Computed values

At the r2SCAN level, MgB2GeO6 [R-3] (+3% biaxial strain in the (11-20) plane) shows an energy relative to the unstrained cell of 15.94 meV/atom and a mean in-plane stress, positive in tension of 9.175 GPa.
According to PBEsol, BaCuSn [No. 129] has a lowest optical phonon at the zone centre (negative if imaginary) of 22.21 cm⁻¹.
According to LDA, Ag2PbTe3 [No. 44] has an elastic Debye temperature of 135.5 K.
At the PBEsol level, Mg2ScSn [P4/mmm] (at 4 GPa) shows a lowest optical phonon at the zone centre (negative if imaginary) of 156.2 cm⁻¹.
According to DD-r2SCANH, KN3 [R-3m] has a calculated band gap of 7.8 eV.
According to r2SCAN+D3(BJ)-ATM, ScBi3Se4Cl4 [Cm] has a hole mass (harmonic mean over directions) of 1.716 m_e and an energy of mixing from BiSeCl and ScSeCl in the P63mc structure of -6.808 meV/atom.
According to HSE06, cubic calcium metasilicate perovskite (+4.5% equibiaxial strain in (110), other strain components zero) has a calculated band gap of 4.4 eV.
At the PET-OMat-S (machine-learned potential) level, Ga2GeTe [No. 122] (biaxial ε_∥ = +3%, (001) plane) (remark: without LO-TO splitting) shows a top optical phonon of 258 cm-1.